crystal  system  method  remark  result
a bilayer of WSSe (Se-W-S from the bottom) on MoSe2 in AbA AcA stacking  sites lettered from the bottom, anions in capitals, strained to a common lattice  rev-vdW-DF2  not checked against measurements; sensitive to the choice of valence shells  relative energy with respect to AbA BaB stacking 73.25 meV per unit cell; interlayer distance between facing atomic planes 3.763 Å
a bilayer of WSSe (Se-W-S from the bottom) on MoSSe (S-Mo-Se from the bottom) in AbA AcA stacking  sites lettered from the bottom, anions in capitals, strained to a common lattice  DFT-LDA  not checked against measurements  relative energy with respect to AbA BaB stacking 71.30 meV per unit cell; interlayer distance between facing atomic planes 3.771 Å; ΔV (top vacuum − bottom vacuum) 37.6 mV
bilayer of H-WSTe (S-W-Te from the bottom) on MoSe2 with its upper layer shifted 5/6 of the cell's long diagonal from AbA AcA stacking  sites lettered from the bottom, anions in capitals, strained to a common lattice, AbA BaB is at 1/3  r2SCAN+rVV10  not checked against measurements  relative energy with respect to AbA BaB stacking 48.73 meV per unit cell; interlayer distance between facing atomic planes 3.512 Å; ΔV (top vacuum − bottom vacuum) 1427.3 mV
a bilayer of WSSe (S-W-Se from the bottom) on WSe2 in AbA CbC stacking  sites lettered from the bottom, anions in capitals, strained to a common lattice  DFT-LDA  not checked against measurements  relative energy with respect to AbA BaB stacking 29.57 meV per unit cell; interlayer distance between facing atomic planes 3.102 Å; ΔV (top vacuum − bottom vacuum) 584.8 mV; rigid-layer shear mode frequency 11.3 1/cm; rigid-layer LBM frequency 22.7 1/cm
a bilayer of MoSSe (S-Mo-Se from the bottom) on MoSSe (Se-Mo-S from the bottom) midway between AbA BaB and AbA CbC stacking  sites lettered from the bottom, anions in capitals  optB86b-vdW  not checked against measurements; sensitive to the choice of valence shells  relative energy with respect to AbA BaB stacking 17.65 meV per unit cell; interlayer distance between facing atomic planes 3.137 Å